DFT results

formula  case  theory  net spin on all the Ge atoms [electrons]  net spin on all the Hg atoms [electrons]  net spin on all the O atoms [electrons]
rutile germanium oxide  Hg substitutional on Ge (Hg(Ge)), q = 0, S = 1, near-D2h (mmm) point group  HSE06 hybrid DFT  -0.01  0.53  1.48